Computed values

alpha-Al2O3 (R-3c), Tc on Al's site, charge +1, spin 3/2, about C3 symmetry, nucleus: Al with 6 O at 1.82 to 2.01 Å, 2.86 Å from the atom with the most spin, mean of 3 alike
functional: PBEsol on HSE06 geometries
remark: the isotropic part lacks core polarization
²⁷Al Fermi contact coupling A_iso: 7.03 MHz
b(²⁷Al) = (A∥ − A_iso)/2: 0.88 MHz

wurtzite AlN (P63mc), Sc on Al's site next to a vacancy of N, charge -2, spin 1/2, about C1 symmetry, nucleus: Al with 4 N at 1.86 to 1.90 Å, 5.27 Å from the atom with the most spin
functional: HSE
remark: the isotropic part lacks core polarization
²⁷Al Fermi contact coupling A_iso: 28.2 MHz
b(²⁷Al) = (A∥ − A_iso)/2: 1.87 MHz